Simulation summary

CoSi2 (cobalt disilicide) (space group Fm-3m, #225), C atoms dispersed at random in the lattice interstices, 12.1 per 100 host lattice sites, initially placed at the site picked by a machine-learned interatomic potential
functional: r2SCAN on PBEsol geometries
remark: the interstitials may not be on their most stable site; the lattice partly rebuilt itself on relaxing; a cell changed shape, which a film might not allow; not fully relaxed
energy difference per interstitial atom for the alternative start near sites of Co, those atoms displaced between the sites: 0.20 eV
ΔE per interstitial on starting from the DFT-chosen site rather than the original one: -0.21 eV